First-principles data

Compound & System & Method & Remark & Result \\
\hline
Hf_Ga-doped α-Ga₂O₃ (R-3c) at 3.12% Ga-site occupancy (1.3×10^21 cm^-3) & periodically doped with neutral impurities, r2SCAN cell parameters from before doping, excluding SOC & HSE06 on r²SCAN geometries & this method missed its lab check & Drude effective mass of the dopant-free host with as many conduction electrons, modelled with rigid bands 0.422 mₑ; rigid-band unscreened plasma energy of the pristine host at equal electron density 2.06 eV \\
heavily Si-doped InAlP₂ (P-4m2) with 3.12% substitution on the In sublattice (3.4×10²⁰ cm⁻³) & neutral dopants arranged periodically in an ordered alloy, fixed undoped r2SCAN cell, without spin-orbit interaction & LAK on r²SCAN geometries & the same calculation in HSE06 missed its lab check & Drude effective mass of the dopant-free host with as many conduction electrons, modelled with rigid bands 0.452 mₑ; rigid-band unscreened plasma energy of the pristine host at equal electron density 1.02 eV \\
heavily Sb-doped Si₃Ge (P-4m2) with 1.56% substitution on the Ge sublattice (1.9×10²⁰ cm⁻³) & neutral dopants arranged periodically in an ordered alloy, fixed undoped r2SCAN cell, without spin-orbit interaction & LAK on r²SCAN geometries & the same calculation in HSE06 missed its lab check & Drude effective mass of the dopant-free host with as many conduction electrons, modelled with rigid bands 0.443 mₑ; rigid-band unscreened plasma energy of the pristine host at equal electron density 0.766 eV \\
BAs:Be (F-43m, [Be] = 2.3×10²¹ cm⁻³, 6.25% of the B sublattice) & periodically doped with neutral impurities, r2SCAN cell parameters from before doping, excluding SOC & TASK on r²SCAN geometries & the same calculation in HSE06 missed its lab check & optical effective mass of the undoped host at the same hole concentration in the rigid-band approximation 0.342 mₑ; rigid-band unscreened plasma energy of the pristine host at equal hole density 3.03 eV \\
S_P-doped InAlP₂ (P-4m2) at 6.25% site fraction, 1.4×10²¹ S/cm³ & neutral dopants arranged periodically in an ordered alloy, fixed undoped r2SCAN cell, without spin-orbit interaction & TASK on r²SCAN geometries & the same calculation in HSE06 missed its lab check; the sampled k-points may miss some valleys & m*e,opt of the undoped host at matched carrier density with jellium compensation 0.455 mₑ; bare plasma frequency ωp of the dopant-free host with equally many electrons in jellium 2.03 eV \\
2H-MoSe₂ (P63/mmc) substitutionally doped with vanadium to 6.7×10²⁰ cm⁻³ (4.17% of the molybdenum sites) & periodically doped bulk layered solid, neutral dopants, cell held at the pristine r2SCAN+rVV10 size and shape, no spin-orbit interaction & LAK on r²SCAN+rVV10 geometries & the same calculation in HSE06 missed its lab check; the sampled k-points may miss some valleys & m*_opt (undoped host + jellium, same hole concentration) 0.993 mₑ; ħω_p (unscreened, undoped host with jellium background, equal hole density) 0.967 eV \\
selenium-doped GaP (F-43m) with a dopant concentration of 3.9×10²⁰ atoms/cm³ (1.56% of the phosphorus replaced) & periodically doped with neutral impurities, r2SCAN cell parameters from before doping, excluding SOC & r2SCAN & the same calculation in HSE06 missed its lab check & Drude effective mass of the dopant-free host with as many conduction electrons, modelled with rigid bands 0.396 mₑ; rigid-band unscreened plasma energy of the pristine host at equal electron density 1.16 eV \\
α-phase Ga₂O₃ (R-3c) where H occupies 1.04% of the O sites, dopant density 6.5 × 10²⁰ cm⁻³ & periodically doped with neutral impurities, r2SCAN cell parameters from before doping, excluding SOC & TASK on r²SCAN geometries & the same calculation in HSE06 missed its lab check & Drude effective mass of the dopant-free host with as many conduction electrons, modelled with rigid bands 0.388 mₑ; rigid-band unscreened plasma energy of the pristine host at equal electron density 1.52 eV \\
1.4×10²¹ cm⁻³ S-doped GaAlAs₂ (P-4m2 host, As-site dopant fraction 6.25%) & neutral dopants arranged periodically in an ordered alloy, fixed undoped r2SCAN cell, without spin-orbit interaction & TASK on r²SCAN geometries & the same calculation in HSE06 missed its lab check & Drude effective mass of the dopant-free host with as many conduction electrons, modelled with rigid bands 0.382 mₑ; rigid-band unscreened plasma energy of the pristine host at equal electron density 2.22 eV \\
heavily Mg-doped InAlP₂ (P-4m2) with 3.12% substitution on the In sublattice (3.4×10²⁰ cm⁻³) & neutral dopants arranged periodically in an ordered alloy, fixed undoped r2SCAN cell, without spin-orbit interaction & TASK on r²SCAN geometries & the same calculation in HSE06 missed its lab check & optical effective mass of the undoped host at the same hole concentration in the rigid-band approximation 0.580 mₑ; rigid-band unscreened plasma energy of the pristine host at equal hole density 0.899 eV \\
SiGe:Cd (F-43m, [Cd] = 1.5×10²¹ cm⁻³, 6.25% of the Si sublattice) & neutral dopants arranged periodically in an ordered alloy, fixed undoped r2SCAN cell, without spin-orbit interaction & r2SCAN & the same calculation in HSE06 missed its lab check & optical effective mass of the undoped host at the same hole concentration in the rigid-band approximation 0.390 mₑ; rigid-band unscreened plasma energy of the pristine host at equal hole density 3.22 eV \\
Si:Be (Fd-3m, [Be] = 7.7×10²⁰ cm⁻³, 1.56% of Si sites) & periodically doped with neutral impurities, r2SCAN cell parameters from before doping, excluding SOC & HSE06 on r²SCAN geometries & this method missed its lab check & optical effective mass of the undoped host at the same hole concentration in the rigid-band approximation 0.394 mₑ; rigid-band unscreened plasma energy of the pristine host at equal hole density 2.33 eV \\